DFT results

## amorphous Al2O3 surface at a coverage of 7.2 OH per nm², surface Al atom (bonded to 5 O, and to O of the adsorbate; 1.9 Å below the adsorbate-free surface's top heavy atom) beside intact adsorbed SiMe3(OEt), adsorbed at a surface density of 0.90 × 10¹⁴ per cm²
r²SCAN ΔSCF on r²SCAN+rVV10 geometries results
remark: its lab check passed, but had no case like this; one small patch, and a learned potential made the glass; the surface is metastable, as it has a lower form
aluminum 2p3/2 core-electron binding energy shift (ΔCEBE) from the same level in the substrate: 0.77 eV
initial-state term of ΔE_B(Al 2p3/2) relative to the substrate line: 0.69 eV
ΔBE_final(Al 2p3/2) vs. substrate peak: 0.08 eV